Simulation summary

Calculations on Sr₂TiIrO₆ (#87) with PBE yield a cell volume per atom of 12.3 Å3/atom. With PBE, we obtain for ordered Hg₀.₅Zn₀.₅S (#156) a cell parameter a of 4.022 Å, a c-axis length of 6.686 Å, a density of 5.851 g/cm^3 and a mean NN distance of 2.419 Å. With PBE, we obtain for Ru₃CoAl₆ (#156) (+0.5% uniaxial strain along [1-100]) a density of states within about 0.2 eV of the Fermi energy of 0.509 states/eV per atom. Calculations on Sn₃PtS₇Se (#160) (-0.5% uniaxial strain along [0001]) with r²SCAN (remark: doubtful) yield a mean electronic dielectric constant ε_∞ of 7.332 and a n_∞ (orientational average) of 2.708. With HSEsol, we obtain for a sheet of CrOBr (remark: doubtful: the step to a band edge, which was taken from another method's bands, may not hold here) an electron affinity (EA) of 4.21 eV. With MACE-MPA-0 (machine-learned potential), we obtain for GaBP₂ (#160) a second-order elastic constant C44 of 44.43 GPa, a Poisson's ratio (Voigt–Reuss–Hill average) of 0.292, an empirically estimated Vickers hardness of 6.956 GPa, a polycrystalline longitudinal sound velocity of 6.480 km/s, a transverse wave speed c_T in a polycrystalline solid of 3.513 km/s and a Debye temperature Θ_D from the average sound velocity of 464.6 K. Calculations on AgAsNF (R3m) with PBE+D3(BJ) yield a conduction-band effective mass of 0.33 m_e. With PBE, we obtain for ordered GaP₀.₅As₀.₅ (#156) (remark: without LO-TO splitting) a top zone-centre optical mode of 344 1/cm. Calculations on Si4GeC3 (Cm) (-0.75% uniaxial strain along [010]) with MACE-MPA-0 (machine-learned potential) yield a cell volume per atom of 12.9 Å3/atom. Calculations on V2SSe2 (P-3m1) (at 0.5 GPa) with LDA yield a density of states within about 0.2 eV of the Fermi energy of 0.889 states/eV per atom, a degree of spin polarisation around E_F of 37.72 % and a maximum local spin moment of 1.683 Bohr magnetons. With PBEsol, we obtain for cubic perovskite calcium hafnate (remark: doubtful) a directionally averaged hole effective mass (harmonic mean) of 1.226 m_e. Calculations on PdPtTe₂ (#164) (-1.2% uniaxial strain along [1-100]) with PET-OMAD-S (machine-learned potential) yield a cell volume per atom of 21.3 Å3/atom.